First-principles data

LiCu₃W₄O₁₆ (P1, no. 1) was studied in DFT-r2SCAN, where its K0 equals 103 GPa.
Nd₅AlSe₄ (I4/m, no. 87) was studied in r2SCAN+rVV10, where its modulus of elasticity in shear equals 41 GPa and its E equals 104 GPa.
Within DFT-HSE06, ZrGe₂O₆ (P4₂/mnm, no. 136) is found to have a calculated energy gap of 4.5 eV.
Within r2SCAN+rVV10, BaHfN₂ (P4/nmm, no. 129) (remark: no self-trapped carrier was found) is found to have an EST(h⁺) of 0.00 eV.
The (010) facet of Sc₇As₂Te₂ (Imm2, no. 44) was studied in DFT-r2SCAN, where its workfunction equals 3.9 eV.
SrRhBi (P2₁/c, no. 14) was studied in DFT-r2SCAN, where its minimum swap energy ΔE_swap over pairs of unlike atoms equals 1.51 eV.
Within DFT-HSE06, Ba₆ZrO₈ (Fm3̄m, no. 225) is found to have a formation enthalpy of -2.8 eV per atom.
FeCo₄ (I4/m, no. 87) was studied in DFT-r2SCAN, where its formation enthalpy equals 0.0 eV per atom.
HfZr2Se6 (P-3m1) was studied in r2SCAN+rVV10, where its formation enthalpy equals -1.6 eV per atom.
CaCu₃Ga₂ (P6/mmm, no. 191) was studied in r2SCAN+rVV10, where its atomic volume equals 16 Å3/atom.
Y₂HgTl (Fm3̄m, no. 225) was studied in DFT-r2SCAN (remark: the magnetic order is undecided), where its largest atom-resolved magnetic moment equals 0.16 μB, its saturation magnetization equals 0.07 T, its Fermi-level spin polarization magnitude equals 29 % and its energy by which FM order is favored over the best competing order equals 4 meV per magnetic atom.
Within DFT-r2SCAN, Y₂₀FeSi₁₁ (Amm2, no. 38) is found to have a magnetization M of 0.0 μB per atom.
Within a learned potential, on slabs that it relaxed and DFT didn't, In₂(CN₂)₃ (R3̄c, no. 167) is found to have a ⟨γ⟩_Wulff (MLIP-relaxed slabs, not DFT-relaxed) of 0.59 J m⁻², a percentage area of the dominant form in the equilibrium habit, from slabs optimised with a machine-learned interatomic potential and not DFT of 82 %, a flatness of the Wulff polyhedron based on surface slabs relaxed only with a machine-learned force field of 1, an elongation of the equilibrium crystal shape from slabs relaxed with a machine-learned potential rather than DFT of 1.97 and an equilibrium morphology sphericity (slabs optimised by ML potential, not by DFT) of 0.796.
Li2Ba2Zn15 (R-3m) was studied in r2SCAN+rVV10, where its formation enthalpy equals -0.2 eV per atom.
Within DFT-r2SCAN, the (10-2) surface of NdIO5 (C2/c) is found to have a surface formation energy of 0.8 J m⁻².
Within DFT-HSE06, ZnSb2F8 (C2/m) is found to have a calculated smallest direct gap of 5.84 eV.